| compound | space group | system | functional | remark | result |
|---|---|---|---|---|---|
| Al4Sn | I4/m | - | DFT-PBEsol | - | compression modulus 66 GPa |
| Cu2MgSiS4 | Pc | - | hybrid DFT (HSE06) | - | ⟨dNN⟩ (Mg site, 4-fold coordination) 2.442 Å |
| Sr2Zn3HgAl4 | Amm2, orthorhombic | - | PET-OMAD-S (machine-learned potential) | - | ΔHf -0.3 eV atom⁻¹ |
| CuGa2AsTe2 | I-4m2, tetragonal | - | DFT (r2SCAN) | - | electron band mass 0.04 m₀ |
| Pb4SSe2Te | R3m, rhombohedral | at 1.5 GPa | r2SCAN+SOC | - | atomic volume 29 Å3/atom |
| AgAuBr4 | C2/c, monoclinic | - | r2SCAN+D3(BJ) | - | density 6.214 g/cm3; average nearest-neighbor distance 2.516 Å; a 13.24 Å; cell length b 4.169 Å; lattice constant c 13.63 Å; conventional unit cell angle β 117.4 degrees |
| MgCu2GeSe4 | I-42m, tetragonal | -1.5% uniaxial strain along [001] | DFT-PBEsol | - | lowest q = 0 optical phonon frequency ν_opt (minus sign if imaginary) 50.20 cm^-1 |
| IrRu | R-3m | - | DFT-PBEsol | - | phonon contribution to the basal-plane electrical resistivity at 300 K 5.899 micro-ohm cm; c-axis resistivity due to electron-phonon scattering at 300 K 6.217 micro-ohm cm; EPC constant λ 0.495; electronic mean free path at T = 300 K 7.371 nm |
| Ba2CdTeO6 | R-3, rhombohedral | +3.6% biaxial strain in the (0001) plane | r2SCAN+D3(BJ)-ATM | - | total (electronic + ionic) dielectric constant 18 |
| B4AsP3 | P-43m | - | DFT (LDA) | - | atomic volume 12 Å3/atom |
| Be4CdZn3S8 | P3m1 | - | PBEsol+D3(BJ) | - | electron band mass 0.33 m₀ |
| Hf3BN | R3m, rhombohedral | - | DFT-PBEsol | - | compression modulus 159 GPa |
| Rb3SbF6 | R3, rhombohedral | - | DFT (r2SCAN) | doubtful | electron band mass 1.22 m₀ |
| LiRhF4 | Cmmm | - | r2SCAN+D3(BJ) | doubtful | electron band mass 6.12 m₀ |
| Ta3In | Cmmm, orthorhombic | - | optB86b-vdW | - | atomic volume 19 Å3/atom |
| Au4CuSn | Cmmm | - | hybrid DFT (HSE06) | - | DOS within ~0.2 eV of EF 0.267 states/eV per atom |